Formula, Space group, System, Theory, Result
CuScCl4, I41/a, -, the Bethe-Salpeter equation (on r²SCAN's bands), "S1 exciton binding energy (BSE) 0.531 eV; energy of the first bright exciton relative to the lowest singlet exciton 288 meV; total oscillator strength f_tot of the first bright exciton 0.17 per nm³; oscillator strength f of the lowest-energy bright exciton, maximized over light polarization 0.3 per nm³; singlet–triplet energy gap ΔEST 9.6 meV"
Sn2(BO3)Br, P321, gap: G0W0, the Bethe-Salpeter equation (on r²SCAN's bands), "S1 exciton binding energy (BSE) 0.371 eV; energy of the first bright exciton relative to the lowest singlet exciton 0.000 meV; total oscillator strength f_tot of the first bright exciton 3.18 per nm³; oscillator strength f of the lowest-energy bright exciton, maximized over light polarization 4.8 per nm³; singlet–triplet energy gap ΔEST 299.6 meV"
SbOF (antimony(III) oxyfluoride), R3, -, the Bethe-Salpeter equation (on r²SCAN's bands), "S1 exciton binding energy (BSE) 0.694 eV; energy of the first bright exciton relative to the lowest singlet exciton 0.000 meV; total oscillator strength f_tot of the first bright exciton 3.95 per nm³; oscillator strength f of the lowest-energy bright exciton, maximized over light polarization 5.9 per nm³; singlet–triplet energy gap ΔEST 639.5 meV"
SbOCl, Pnma, -, the Bethe-Salpeter equation (on r²SCAN's bands), "S1 exciton binding energy (BSE) 0.467 eV; energy of the first bright exciton relative to the lowest singlet exciton 8 meV; offset above S1 of the lowest singlet exciton that is not optically dark 0.000 meV; total oscillator strength f_tot of the first bright exciton 2.70 per nm³; oscillator strength f of the lowest-energy bright exciton, maximized over light polarization 8.1 per nm³; singlet–triplet energy gap ΔEST 315.4 meV"
cubic perovskite KCaH3, -, -, the Bethe-Salpeter equation (on r²SCAN's bands), "S1 exciton binding energy (BSE) 1.038 eV; energy of the first bright exciton relative to the lowest singlet exciton 121 meV; total oscillator strength f_tot of the first bright exciton 9.33 per nm³; oscillator strength f of the lowest-energy bright exciton, maximized over light polarization 9.3 per nm³; singlet–triplet energy gap ΔEST 385.7 meV"
SbNF8, Cm, -, the Bethe-Salpeter equation (on r²SCAN's bands), S1 exciton binding energy (BSE) 1.654 eV
HfNCl, Pmmn, -, the Bethe-Salpeter equation (on r²SCAN's bands), S1 exciton binding energy (BSE) 0.381 eV; energy of the first bright exciton relative to the lowest singlet exciton 0.000 meV
SiCl2, Pnma, -, the Bethe-Salpeter equation (on r²SCAN's bands), "S1 exciton binding energy (BSE) 1.104 eV; energy of the first bright exciton relative to the lowest singlet exciton 1 meV; total oscillator strength f_tot of the first bright exciton 1.61 per nm³; oscillator strength f of the lowest-energy bright exciton, maximized over light polarization 4.8 per nm³; singlet–triplet energy gap ΔEST 230.0 meV"